Computed values

vacuum-separated Hf0.5Zr0.5O2 (101) slab containing 5 cation planes and constructed from the tetragonal structure (space group P42/nmc), Miller indices referred to a 3.6 × 3.6 × 5.2 Å cell, alternating Hf and Zr planes, 2 H2O adsorbed per 45 Å² cell on each surface
functional: r²SCAN+rVV10
remark: not checked against measurements; it may have no barrier to the lower form; sensitive to the arrangement of H; only metastable; the k-mesh can miss a band edge
electron affinity (EA) from the bulk conduction band minimum, higher-vacuum-level face: 2.47 eV
electron affinity measured from the bulk E_C to the lower of the two surface vacuum levels: 2.05 eV

substrate-free ultrathin film of anatase-type TiO2 (parent space group I41/amd, (001) orientation, 2 cation layers), unpassivated
functional: one-shot HSE06 on r²SCAN+rVV10 orbitals and geometries
remark: not checked against measurements; one-shot gaps come out too wide in this compound; the k-mesh can miss a band edge
mean electron affinity χ of the two faces, referenced to the bulk conduction band minimum: 3.28 eV

free-standing (011) slab of polar orthorhombic (Pca21) ZrO2 with 8 cation layers, in-plane lattice biaxially strained by +3%, c is the polar axis, negative face decorated with H⁺ and positive face with OH⁻, each at 1 per 40 Å²
functional: one-shot HSE06 on r²SCAN+rVV10 orbitals and geometries
remark: not checked against measurements; sensitive to the arrangement of H; the k-mesh can miss a band edge
electron affinity (EA) based on the bulk conduction band edge, on the face with positive polarisation charge: 2.56 eV
electron affinity (EA) based on the bulk conduction band edge, on the face with negative polarisation charge: 0.88 eV

free-standing (111) slab of polar orthorhombic (Pca21) HfO2 with 5 cation layers, in-plane lattice biaxially strained by -1.5%, c is the polar axis, negative face decorated with H⁺ and positive face with OH⁻, each at 1 per 44 Å²
functional: one-shot HSE06 on r²SCAN+rVV10 orbitals and geometries
remark: not checked against measurements; sensitive to the arrangement of H; the k-mesh can miss a band edge
electron affinity (EA) based on the bulk conduction band edge, on the face with positive polarisation charge: 1.46 eV
electron affinity (EA) based on the bulk conduction band edge, on the face with negative polarisation charge: 1.15 eV

free-standing wurtzite (P6_3mc) AlN(10-10) slab with 6 cation layers, ε_∥ = +2% (biaxial), no surface passivation
functional: one-shot HSE06 on r²SCAN+rVV10 orbitals and geometries
remark: not checked against measurements; the k-mesh can miss a band edge
mean electron affinity χ of the two faces, referenced to the bulk conduction band minimum: 1.59 eV